1. monoclinic CaH₂P₂O₇ (C2/c): r²SCAN volume 11.9 Å³/atom